Relaxed structures from a DFT study of Ru(tmm)(CO)3 adsorbed on Ru(10-15) precovered with 8.9 CO per nm²

They can include metastable forms and reference structures, such as a clean host or a free molecule. Learned potentials proposed many of the starting structures, and made any amorphous part.

A slab (C22H6O18Ru101), relaxed in rev-vdW-DF2 with the first 50 atoms held:
147
Lattice="14.2115 0 0 -6.4626 11.9131 0 0 0 27.5" pbc="T T F"
Ru 7.378 0.919 6
Ru 6.086 3.301 6
Ru 4.793 5.684 6
Ru 3.501 8.067 6
Ru 2.208 10.449 6
Ru 0.273 0.148 6.134
Ru -1.02 2.53 6.134
Ru -2.312 4.913 6.134
Ru -3.605 7.296 6.134
Ru -4.897 9.678 6.134
Ru 4.793 1.058 6.803
Ru 3.501 3.441 6.803
Ru 2.208 5.824 6.803
Ru 0.916 8.206 6.803
Ru -0.377 10.589 6.803
Ru 11.899 0.287 6.937
Ru 10.607 2.67 6.937
Ru 9.314 5.053 6.937
Ru 8.022 7.435 6.937
Ru 6.729 9.818 6.937
Ru 2.208 1.198 7.607
Ru 0.916 3.581 7.607
Ru -0.377 5.963 7.607
Ru -1.669 8.346 7.607
Ru -2.962 10.729 7.607
Ru 9.314 0.427 7.741
Ru 8.022 2.81 7.741
Ru 6.729 5.192 7.741
Ru 5.437 7.575 7.741
Ru 4.144 9.957 7.741
Ru -0.377 1.338 8.41
Ru -1.669 3.72 8.41
Ru -2.962 6.103 8.41
Ru -4.254 8.485 8.41
Ru -5.547 10.868 8.41
Ru 6.729 0.567 8.544
Ru 5.437 2.949 8.544
Ru 4.144 5.332 8.544
Ru 2.852 7.714 8.544
Ru 1.559 10.097 8.544
Ru 11.25 1.477 9.214
Ru 9.957 3.86 9.214
Ru 8.665 6.242 9.214
Ru 7.372 8.625 9.214
Ru 6.08 11.008 9.214
Ru 4.144 0.706 9.348
Ru 2.852 3.089 9.348
Ru 1.559 5.471 9.348
Ru 0.267 7.854 9.348
Ru -1.026 10.237 9.348
Ru 8.669 1.605 9.989
Ru 7.362 3.996 9.984
Ru 6.073 6.397 10.005
Ru 4.8 8.751 10.008
Ru 3.5 11.145 10.006
Ru 1.562 0.857 10.115
Ru 0.272 3.229 10.121
Ru -1.022 5.621 10.117
Ru -2.299 7.997 10.116
Ru -3.605 10.38 10.13
Ru 6.079 1.766 10.788
Ru 4.783 4.129 10.793
Ru 3.474 6.511 10.799
Ru 2.18 8.899 10.778
Ru 0.898 11.282 10.805
Ru 13.153 0.974 10.913
Ru 11.885 3.366 10.925
Ru 10.598 5.746 10.902
Ru 9.312 8.117 10.924
Ru 7.983 10.527 10.926
Ru 2.184 4.263 11.601
Ru -1.676 11.432 11.593
Ru 10.583 1.13 11.715
Ru 3.49 1.902 11.667
Ru 9.311 3.491 11.656
Ru 8.011 5.913 11.651
Ru 0.874 6.634 11.669
Ru -0.393 9.073 11.702
Ru 5.449 10.627 11.679
Ru 6.676 8.247 11.8
Ru -0.448 4.395 12.349
Ru -3.007 9.127 12.345
Ru -4.353 11.555 12.336
Ru 0.825 2.001 12.415
Ru -1.766 6.752 12.421
Ru 8.042 1.282 12.518
Ru 6.761 3.686 12.501
Ru 5.428 6.003 12.543
Ru 4.093 8.441 12.461
Ru 2.861 10.778 12.473
Ru 8.694 9.354 13.142
Ru 12.473 2.178 13.192
Ru 11.131 4.506 13.211
Ru 9.871 6.887 13.203
Ru 7.296 11.701 13.176
C 8.973 4.904 13.312
Ru 1.617 8.584 13.278
C 3.736 0.674 13.439
Ru 5.515 1.468 13.422
Ru 4.205 3.797 13.401
Ru 2.878 6.209 13.353
C 1.069 5.529 13.549
Ru 0.408 10.977 13.478
C -1.111 9.784 13.591
C 7.001 8.611 13.902
O 8.103 4.451 14.113
Ru 4.694 11.749 14.068
O 2.981 0.122 14.248
C 1.291 2.204 14.257
O 0.318 4.954 14.333
C -1.611 6.853 14.328
H 4.479 8.918 14.347
O -2.096 9.51 14.278
C 8.259 1.738 14.355
C 5.813 5.941 14.42
C 3.943 9.803 14.833
C 5.271 2.896 14.906
C 3.286 4.773 14.861
C -4.964 9.865 14.914
C 5.845 0.161 14.955
O 6.512 8.452 14.959
C 6.445 11.382 15.032
C 12.782 2.352 15.067
C 10.972 4.336 15.101
C 9.507 7.071 15.061
C 2.521 9.39 15.104
C 2.276 7.986 15.29
O 1.562 2.293 15.373
C 1.469 10.358 15.388
O 8.359 2.027 15.469
O 6.042 5.892 15.549
O -1.438 6.954 15.466
H 3.149 7.358 15.517
H 1.834 11.334 15.725
C 10.643 0.477 15.762
H 1.359 7.661 15.796
H 4.497 9.792 15.793
O 5.559 3.054 16.03
O 2.988 4.803 15.996
H 0.669 9.976 16.03
O -4.637 10.12 15.983
O 5.548 0.009 16.076
O 6.836 11.147 16.116
O -1.189 2.453 16.19
O 10.743 4.297 16.229
O 9.262 7.06 16.187
O 10.444 0.763 16.863

A slab (C22H6O18Ru101), relaxed in rev-vdW-DF2 with the first 50 atoms held:
147
Lattice="14.2115 0 0 -6.4626 11.9131 0 0 0 27.5" pbc="T T F"
Ru 7.378 0.919 6
Ru 6.086 3.301 6
Ru 4.793 5.684 6
Ru 3.501 8.067 6
Ru 2.208 10.449 6
Ru 0.273 0.148 6.134
Ru -1.02 2.53 6.134
Ru -2.312 4.913 6.134
Ru -3.605 7.296 6.134
Ru -4.897 9.678 6.134
Ru 4.793 1.058 6.803
Ru 3.501 3.441 6.803
Ru 2.208 5.824 6.803
Ru 0.916 8.206 6.803
Ru -0.377 10.589 6.803
Ru 11.899 0.287 6.937
Ru 10.607 2.67 6.937
Ru 9.314 5.053 6.937
Ru 8.022 7.435 6.937
Ru 6.729 9.818 6.937
Ru 2.208 1.198 7.607
Ru 0.916 3.581 7.607
Ru -0.377 5.963 7.607
Ru -1.669 8.346 7.607
Ru -2.962 10.729 7.607
Ru 9.314 0.427 7.741
Ru 8.022 2.81 7.741
Ru 6.729 5.192 7.741
Ru 5.437 7.575 7.741
Ru 4.144 9.957 7.741
Ru -0.377 1.338 8.41
Ru -1.669 3.72 8.41
Ru -2.962 6.103 8.41
Ru -4.254 8.485 8.41
Ru -5.547 10.868 8.41
Ru 6.729 0.567 8.544
Ru 5.437 2.949 8.544
Ru 4.144 5.332 8.544
Ru 2.852 7.714 8.544
Ru 1.559 10.097 8.544
Ru 11.25 1.477 9.214
Ru 9.957 3.86 9.214
Ru 8.665 6.242 9.214
Ru 7.372 8.625 9.214
Ru 6.08 11.008 9.214
Ru 4.144 0.706 9.348
Ru 2.852 3.089 9.348
Ru 1.559 5.471 9.348
Ru 0.267 7.854 9.348
Ru -1.026 10.237 9.348
Ru 8.665 1.6 9.988
Ru 7.362 3.987 9.996
Ru 6.086 6.383 9.999
Ru 4.799 8.768 10.011
Ru 3.499 11.146 9.984
Ru 1.562 0.853 10.136
Ru 0.268 3.22 10.107
Ru -1.026 5.619 10.111
Ru -2.305 8.001 10.12
Ru -3.602 10.39 10.117
Ru 6.069 1.763 10.821
Ru 4.784 4.108 10.789
Ru 3.469 6.517 10.772
Ru 2.197 8.903 10.784
Ru 0.901 11.281 10.79
Ru 13.181 0.986 10.938
Ru 11.878 3.377 10.915
Ru 10.592 5.742 10.897
Ru 9.287 8.127 10.945
Ru 7.987 10.5 10.941
Ru 2.154 4.291 11.602
Ru 0.889 6.656 11.623
Ru 10.599 1.118 11.689
Ru 3.488 1.879 11.671
Ru 9.319 3.48 11.665
Ru 8.052 5.897 11.666
Ru -0.36 9.053 11.688
Ru 5.403 10.656 11.706
Ru -1.642 11.425 11.662
Ru 6.711 8.236 11.785
Ru -3.046 9.154 12.318
Ru 0.876 2.071 12.361
Ru -0.404 4.408 12.413
Ru -1.801 6.749 12.354
Ru -4.365 11.541 12.35
Ru 8.027 1.287 12.52
Ru 6.746 3.693 12.541
Ru 5.359 5.978 12.454
Ru 4.141 8.396 12.492
Ru 2.879 10.796 12.518
Ru 12.493 2.212 13.191
Ru 11.162 4.586 13.249
Ru 9.885 6.974 13.16
Ru 8.687 9.363 13.18
Ru 7.32 11.711 13.229
C 9.04 4.844 13.322
Ru 2.876 6.162 13.293
Ru 4.157 3.83 13.359
C -0.1 7.682 13.445
Ru 1.665 8.507 13.422
C -1.362 10.175 13.407
C 3.61 0.996 13.523
Ru 0.398 10.983 13.481
Ru 5.515 1.486 13.596
C 6.173 7.521 13.808
O 8.133 4.501 14.124
C 0.072 4.618 14.247
Ru 6.105 9.422 14.189
O -2.18 9.667 14.2
O 2.824 0.383 14.257
C -0.011 1.54 14.261
O -0.942 7.272 14.259
C 3.262 11.273 14.316
C 8.214 1.742 14.367
O 6.194 6.447 14.407
C 5.54 3.384 14.719
C 11.604 2.36 14.873
C 3.445 5.007 14.864
C 11.399 5.079 15.064
C 6.446 11.251 15.081
C 9.321 7.454 15.189
C 1.887 7.877 15.201
C -4.89 9.938 15.233
O 0.534 1.827 15.28
H -3.806 9.939 15.253
C 0.627 10.555 15.308
C 5.434 0.881 15.387
O 0.326 4.753 15.363
C 8.633 8.713 15.437
O 3.472 11.571 15.413
O 8.399 2.012 15.474
H -3.819 7.525 15.462
H 8.829 6.566 15.604
C 4.814 9.167 15.565
H -5.339 10.857 15.612
O 6.017 3.68 15.752
O 11.196 2.285 15.951
O 3.34 4.995 16.033
C 7.27 8.735 15.962
O 6.358 11.752 16.137
O -2.689 5.367 16.174
O 1.822 7.51 16.294
H 6.897 7.756 16.275
O 0.717 10.34 16.44
O 5.251 0.634 16.496
O 4.231 8.974 16.537
H 7.122 9.489 16.741

A slab (C22H6O18Ru101), relaxed in rev-vdW-DF2 with the first 50 atoms held:
147
Lattice="14.2115 0 0 -6.4626 11.9131 0 0 0 27.5" pbc="T T F"
Ru 7.378 0.919 6
Ru 6.086 3.301 6
Ru 4.793 5.684 6
Ru 3.501 8.067 6
Ru 2.208 10.449 6
Ru 0.273 0.148 6.134
Ru -1.02 2.53 6.134
Ru -2.312 4.913 6.134
Ru -3.605 7.296 6.134
Ru -4.897 9.678 6.134
Ru 4.793 1.058 6.803
Ru 3.501 3.441 6.803
Ru 2.208 5.824 6.803
Ru 0.916 8.206 6.803
Ru -0.377 10.589 6.803
Ru 11.899 0.287 6.937
Ru 10.607 2.67 6.937
Ru 9.314 5.053 6.937
Ru 8.022 7.435 6.937
Ru 6.729 9.818 6.937
Ru 2.208 1.198 7.607
Ru 0.916 3.581 7.607
Ru -0.377 5.963 7.607
Ru -1.669 8.346 7.607
Ru -2.962 10.729 7.607
Ru 9.314 0.427 7.741
Ru 8.022 2.81 7.741
Ru 6.729 5.192 7.741
Ru 5.437 7.575 7.741
Ru 4.144 9.957 7.741
Ru -0.377 1.338 8.41
Ru -1.669 3.72 8.41
Ru -2.962 6.103 8.41
Ru -4.254 8.485 8.41
Ru -5.547 10.868 8.41
Ru 6.729 0.567 8.544
Ru 5.437 2.949 8.544
Ru 4.144 5.332 8.544
Ru 2.852 7.714 8.544
Ru 1.559 10.097 8.544
Ru 11.25 1.477 9.214
Ru 9.957 3.86 9.214
Ru 8.665 6.242 9.214
Ru 7.372 8.625 9.214
Ru 6.08 11.008 9.214
Ru 4.144 0.706 9.348
Ru 2.852 3.089 9.348
Ru 1.559 5.471 9.348
Ru 0.267 7.854 9.348
Ru -1.026 10.237 9.348
Ru 8.674 1.591 10.008
Ru 7.361 3.987 9.995
Ru 6.081 6.38 9.998
Ru 4.794 8.773 10.013
Ru 3.502 11.166 10.012
Ru 1.559 0.849 10.128
Ru 0.276 3.223 10.101
Ru -1.02 5.62 10.111
Ru -2.305 7.997 10.117
Ru -3.597 10.384 10.114
Ru 6.066 1.757 10.816
Ru 4.783 4.106 10.794
Ru 3.473 6.541 10.757
Ru 2.193 8.898 10.802
Ru 0.896 11.276 10.786
Ru 11.882 3.373 10.908
Ru 10.591 5.739 10.883
Ru 9.28 8.124 10.941
Ru 7.977 10.495 10.938
Ru 13.181 0.983 10.959
Ru 2.166 4.276 11.616
Ru 3.49 1.878 11.669
Ru 9.304 3.487 11.665
Ru 8.051 5.893 11.663
Ru 0.903 6.678 11.65
Ru -0.361 9.053 11.682
Ru 5.39 10.635 11.718
Ru -1.651 11.429 11.674
Ru 10.563 1.115 11.845
Ru 6.709 8.238 11.783
Ru -1.81 6.73 12.35
Ru -3.052 9.135 12.31
Ru -4.368 11.517 12.338
Ru 0.913 2.055 12.375
Ru -0.381 4.422 12.415
Ru 7.962 1.283 12.518
Ru 6.743 3.69 12.527
Ru 5.346 5.975 12.455
Ru 4.134 8.405 12.492
Ru 2.836 10.768 12.531
Ru 12.59 2.244 13.1
Ru 11.16 4.552 13.208
Ru 9.884 6.955 13.158
Ru 8.69 9.351 13.181
Ru 7.321 11.725 13.22
Ru 4.147 3.839 13.295
C 9.052 4.822 13.339
Ru 2.888 6.128 13.313
C -0.056 7.59 13.432
C -1.348 10.095 13.373
C 3.633 0.852 13.475
Ru 1.656 8.522 13.474
Ru 0.368 10.983 13.523
Ru 5.48 1.484 13.585
C 6.235 7.537 13.765
C 10.89 1.523 13.888
O 8.144 4.457 14.13
O 2.851 0.272 14.244
C 0.099 4.613 14.246
O -0.925 7.206 14.237
Ru 6.108 9.437 14.182
O -2.169 9.595 14.175
C 0.181 1.465 14.252
C 7.804 1.638 14.422
O 6.236 6.468 14.376
C 2.846 10.888 14.443
C 5.371 3.784 14.788
O 10.571 1.494 15.017
C 11.356 4.529 15.096
C 3.319 5.765 15.135
C 6.37 11.261 15.074
C 9.328 7.379 15.192
C -4.852 9.876 15.233
O 0.498 1.813 15.342
C 1.643 8.157 15.331
H -3.768 9.878 15.253
C 5.192 1.224 15.432
O 0.358 4.731 15.364
C 8.664 8.656 15.432
C 0.216 10.742 15.381
O 8.017 1.887 15.537
H -3.804 7.411 15.458
C 4.838 9.031 15.543
H 8.814 6.501 15.601
H -5.309 10.792 15.611
O 3.024 11.054 15.579
O 5.906 3.993 15.797
C 7.296 8.718 15.944
O 6.238 11.803 16.103
O 11.417 4.538 16.247
O 3.497 5.633 16.27
H 6.897 7.751 16.267
O 1.498 7.914 16.448
O 4.938 1.11 16.548
O 4.291 8.694 16.497
O 0.096 10.566 16.514
H 7.165 9.484 16.715

A slab (C22H6O18Ru101), relaxed in rev-vdW-DF2 with the first 50 atoms held:
147
Lattice="14.2115 0 0 -6.4626 11.9131 0 0 0 27.5" pbc="T T F"
Ru 7.378 0.919 6
Ru 6.086 3.301 6
Ru 4.793 5.684 6
Ru 3.501 8.067 6
Ru 2.208 10.449 6
Ru 0.273 0.148 6.134
Ru -1.02 2.53 6.134
Ru -2.312 4.913 6.134
Ru -3.605 7.296 6.134
Ru -4.897 9.678 6.134
Ru 4.793 1.058 6.803
Ru 3.501 3.441 6.803
Ru 2.208 5.824 6.803
Ru 0.916 8.206 6.803
Ru -0.377 10.589 6.803
Ru 11.899 0.287 6.937
Ru 10.607 2.67 6.937
Ru 9.314 5.053 6.937
Ru 8.022 7.435 6.937
Ru 6.729 9.818 6.937
Ru 2.208 1.198 7.607
Ru 0.916 3.581 7.607
Ru -0.377 5.963 7.607
Ru -1.669 8.346 7.607
Ru -2.962 10.729 7.607
Ru 9.314 0.427 7.741
Ru 8.022 2.81 7.741
Ru 6.729 5.192 7.741
Ru 5.437 7.575 7.741
Ru 4.144 9.957 7.741
Ru -0.377 1.338 8.41
Ru -1.669 3.72 8.41
Ru -2.962 6.103 8.41
Ru -4.254 8.485 8.41
Ru -5.547 10.868 8.41
Ru 6.729 0.567 8.544
Ru 5.437 2.949 8.544
Ru 4.144 5.332 8.544
Ru 2.852 7.714 8.544
Ru 1.559 10.097 8.544
Ru 11.25 1.477 9.214
Ru 9.957 3.86 9.214
Ru 8.665 6.242 9.214
Ru 7.372 8.625 9.214
Ru 6.08 11.008 9.214
Ru 4.144 0.706 9.348
Ru 2.852 3.089 9.348
Ru 1.559 5.471 9.348
Ru 0.267 7.854 9.348
Ru -1.026 10.237 9.348
Ru 8.664 1.6 9.984
Ru 7.36 3.989 9.99
Ru 6.08 6.382 10.001
Ru 4.801 8.768 10.012
Ru 3.501 11.146 9.982
Ru 1.565 0.856 10.118
Ru 0.273 3.229 10.096
Ru -1.023 5.621 10.121
Ru -2.306 7.995 10.12
Ru -3.6 10.393 10.12
Ru 6.074 1.765 10.816
Ru 4.776 4.112 10.787
Ru 3.476 6.52 10.769
Ru 2.198 8.885 10.796
Ru 0.901 11.287 10.782
Ru 13.174 0.986 10.907
Ru 11.88 3.379 10.904
Ru 10.595 5.746 10.899
Ru 9.288 8.132 10.947
Ru 7.987 10.499 10.936
Ru 2.158 4.268 11.596
Ru -0.372 9.057 11.649
Ru 10.607 1.137 11.689
Ru 3.488 1.878 11.685
Ru 9.316 3.484 11.662
Ru 8.049 5.903 11.662
Ru 0.893 6.662 11.665
Ru 5.424 10.66 11.716
Ru -1.632 11.432 11.676
Ru 6.715 8.24 11.787
Ru -3.037 9.145 12.318
Ru -4.377 11.536 12.348
Ru 0.828 2.024 12.408
Ru -0.414 4.393 12.407
Ru -1.804 6.747 12.369
Ru 8.042 1.29 12.521
Ru 6.746 3.702 12.528
Ru 5.361 5.976 12.464
Ru 4.163 8.424 12.496
Ru 2.9 10.81 12.519
Ru 12.439 2.167 13.15
Ru 11.149 4.572 13.241
Ru 9.883 6.973 13.164
Ru 8.693 9.356 13.183
Ru 7.293 11.709 13.169
Ru 4.173 3.813 13.342
C 9.031 4.849 13.308
Ru 1.666 8.572 13.336
Ru 2.873 6.143 13.377
C -1.324 10.131 13.395
C 3.717 0.833 13.479
C -0.043 7.606 13.451
Ru 0.427 10.964 13.477
Ru 5.559 1.487 13.581
C 6.086 7.555 13.827
O 8.108 4.528 14.105
O 2.957 0.21 14.236
Ru 6.108 9.452 14.206
O -2.137 9.623 14.189
C 8.308 1.807 14.341
C 0.936 1.961 14.321
C -0.083 4.623 14.273
O -0.884 7.256 14.284
C 3.33 11.35 14.284
O 6.109 6.477 14.424
C 5.519 3.39 14.735
C 3.239 4.829 14.867
C 2.34 7.336 14.885
C 11.869 2.206 14.963
C 11.285 4.932 15.095
C 6.655 11.294 15.064
C 9.294 7.366 15.192
C -4.836 9.84 15.241
H -3.753 9.792 15.262
C 0.716 10.438 15.268
C 5.577 0.858 15.366
O 8.529 2.109 15.432
O 0.098 4.758 15.403
C 8.639 8.643 15.435
O 3.563 11.679 15.368
O 1.072 1.972 15.469
H -3.85 7.401 15.491
H 8.768 6.486 15.581
C 4.853 9.317 15.633
H -5.243 10.774 15.626
O 5.989 3.689 15.769
O 3.04 4.595 15.999
O 2.152 7.441 16.039
C 7.275 8.707 15.957
O 11.564 2.167 16.076
O 6.746 11.769 16.135
O 11.328 5.171 16.222
H 6.871 7.739 16.267
O 0.846 10.144 16.379
O 5.463 0.603 16.484
O 4.264 9.176 16.609
H 7.16 9.46 16.742

A slab (C22H6O18Ru101), relaxed in rev-vdW-DF2 with the first 50 atoms held:
147
Lattice="14.2115 0 0 -6.4626 11.9131 0 0 0 27.5" pbc="T T F"
Ru 7.378 0.919 6
Ru 6.086 3.301 6
Ru 4.793 5.684 6
Ru 3.501 8.067 6
Ru 2.208 10.449 6
Ru 0.273 0.148 6.134
Ru -1.02 2.53 6.134
Ru -2.312 4.913 6.134
Ru -3.605 7.296 6.134
Ru -4.897 9.678 6.134
Ru 4.793 1.058 6.803
Ru 3.501 3.441 6.803
Ru 2.208 5.824 6.803
Ru 0.916 8.206 6.803
Ru -0.377 10.589 6.803
Ru 11.899 0.287 6.937
Ru 10.607 2.67 6.937
Ru 9.314 5.053 6.937
Ru 8.022 7.435 6.937
Ru 6.729 9.818 6.937
Ru 2.208 1.198 7.607
Ru 0.916 3.581 7.607
Ru -0.377 5.963 7.607
Ru -1.669 8.346 7.607
Ru -2.962 10.729 7.607
Ru 9.314 0.427 7.741
Ru 8.022 2.81 7.741
Ru 6.729 5.192 7.741
Ru 5.437 7.575 7.741
Ru 4.144 9.957 7.741
Ru -0.377 1.338 8.41
Ru -1.669 3.72 8.41
Ru -2.962 6.103 8.41
Ru -4.254 8.485 8.41
Ru -5.547 10.868 8.41
Ru 6.729 0.567 8.544
Ru 5.437 2.949 8.544
Ru 4.144 5.332 8.544
Ru 2.852 7.714 8.544
Ru 1.559 10.097 8.544
Ru 11.25 1.477 9.214
Ru 9.957 3.86 9.214
Ru 8.665 6.242 9.214
Ru 7.372 8.625 9.214
Ru 6.08 11.008 9.214
Ru 4.144 0.706 9.348
Ru 2.852 3.089 9.348
Ru 1.559 5.471 9.348
Ru 0.267 7.854 9.348
Ru -1.026 10.237 9.348
Ru 8.679 1.624 10.028
Ru 7.383 4.017 10.033
Ru 6.068 6.375 10.012
Ru 4.775 8.761 9.999
Ru 3.488 11.155 10.012
Ru 1.558 0.851 10.12
Ru 0.267 3.216 10.145
Ru -1.039 5.605 10.13
Ru -2.313 7.993 10.135
Ru -3.61 10.366 10.128
Ru 6.069 1.748 10.787
Ru 4.768 4.14 10.75
Ru 3.476 6.521 10.794
Ru 2.2 8.894 10.804
Ru 0.902 11.29 10.775
Ru 13.189 0.976 10.923
Ru 10.575 5.746 10.945
Ru 9.283 8.134 10.936
Ru 8.012 10.512 10.898
Ru 11.878 3.355 10.951
Ru 3.472 1.868 11.623
Ru 2.149 4.272 11.598
Ru 0.872 6.622 11.601
Ru -1.713 11.427 11.58
Ru 6.703 8.275 11.684
Ru -0.421 9.028 11.657
Ru 5.423 10.646 11.685
Ru 10.556 1.087 11.807
Ru 9.27 3.501 11.798
Ru 7.933 5.894 11.782
Ru 0.918 2.017 12.334
Ru -1.679 6.763 12.32
Ru -0.358 4.424 12.383
Ru -3.019 9.123 12.366
Ru -4.312 11.556 12.437
Ru 7.97 1.278 12.501
Ru 6.663 3.617 12.523
Ru 5.339 5.98 12.483
Ru 4.127 8.404 12.511
Ru 2.816 10.774 12.492
Ru 12.587 2.177 13.14
Ru 9.931 6.915 13.143
Ru 11.333 4.654 13.244
Ru 8.595 9.299 13.202
Ru 7.322 11.698 13.188
Ru 4.129 3.759 13.295
Ru 1.578 8.582 13.338
Ru 5.438 1.447 13.363
Ru 2.781 6.144 13.406
C 6.429 9.658 13.393
Ru 0.319 10.97 13.37
C -1.095 9.605 13.602
C 8.486 3.172 13.653
C 8.054 6.363 13.796
C 10.931 1.185 13.865
O 5.552 9.2 14.17
C -1.305 3.934 14.335
O -1.997 9.223 14.343
C -3.887 11.853 14.272
C 1.864 10.149 14.628
C 2.837 4.624 14.72
C 5.218 2.901 14.816
O 8.6 3.232 14.83
C 10.687 5.561 14.842
O 7.438 6.272 14.8
C 1.713 7.131 14.81
C 6.14 0.201 14.923
O 10.519 0.887 14.924
C 13.709 0.325 15.019
C 9.009 9.071 15.048
O 2.812 0.101 15.39
O -0.771 3.988 15.392
O 2.4 4.172 15.708
O 2.354 10.4 15.669
H 4.63 7.645 15.757
O 5.512 3.134 15.929
H 5.16 5.868 15.923
O 1.181 7.069 15.854
O 10.526 5.861 15.954
O 6.065 0.199 16.089
O 13.682 0.642 16.127
O 9.261 8.934 16.164
C 4.7 6.748 16.374
C 3.838 6.593 17.512
H 3.329 8.715 17.567
O 6.751 9.963 17.614
H 4.559 4.578 17.935
C 6.37 8.921 17.927
O 8.159 5.48 18.034
C 7.233 6.147 18.178
C 3.476 7.816 18.167
C 4.162 5.494 18.373
Ru 5.636 7.208 18.381
H 2.913 7.767 19.1
H 3.62 5.384 19.312
C 5.754 7.408 20.28
O 5.782 7.517 21.427
